First-principles data

HSE run on Nb2IrPd (P4/mmm), (110) surface, 4.0 Å film (remark: doubtful: it includes the strain energy of another functional's geometry) finished: γ_surf = 2.51 J m-2
N12 run on ordered Hf0.5Ti0.5Si2 (Pmma, No. 51) (remark: doubtful: it includes the strain energy of another functional's geometry) finished: formation energy from the elements = -0.84 eV/atom
r²SCAN run on SnHfSr2O6 (I4/m, No. 87) finished: formation energy from the elements = -3.14 eV/atom
r2SCANh run on Rb2H2SeO2Cl4 (Cmc2_1, No. 36), N_O (3-fold site), sublattice concentration 1/8 finished: M_tot per cell = 1 μB
r²SCAN run on Al2Ag2Y (Cmme, No. 67) finished: DOS within ~0.4 eV of E_F = 0.462 states/eV per atom
PET-OMat-S (machine-learned potential) run on ZnNiLa (P-62m, No. 189) finished: mean atomic volume = 20.0 A^3/atom
LDA run on VTiS2 (P-31m, No. 162) finished: DOS within ~0.4 eV of E_F = 0.754 states/eV per atom
r²SCAN run on W3NbSSe7 (Pm, No. 6), V_W^{×} (site 3 of 3), relative to the pure elements, supercell of 24 atoms (remark: doubtful: it includes the strain energy of another functional's geometry) finished: E_form = 4.52 eV
PET-MAD-S 1.6 (machine-learned potential) run on Zn2ZrF8 (C2/m) finished: formation energy from the elements = -3.21 eV/atom
GGA-PBEsol run on ZnCdMgSe3 (P3m1, No. 156), As_Se (next to 1 Cd and 3 Mg), sublattice concentration 1/12 finished: ΔE_sub = 2.61 eV
r²SCAN run on Al10CuMo (P-1, No. 2), V_Al^{×} (next to 9 Al and 3 Cu), relative to the pure elements, supercell of 36 atoms finished: E_form = 0.22 eV
PET-OMat-S (machine-learned potential) run on Al3PdY3Si2 (P-62m, No. 189), (10-10) face, 5.9 Å slab finished: γ_surf = 1.21 J m-2